First-principles data

Ga1 In1 O4 Zn1 (P2/m), Ga_Zn-Zn_Ga associate, Ga and Zn ordered in rows, charge +1, spin 1/2, about C1 symmetry, nucleus: Ga with 5 O at 1.88 to 2.01 Å, 1.95 Å from the atom with the most spin by PBEsol on HSE06 geometries -> quadrupole coupling eQVzz/h of ⁶⁹Ga 16.3 MHz, net spin on the atom (in its Voronoi cell) -0.005 electrons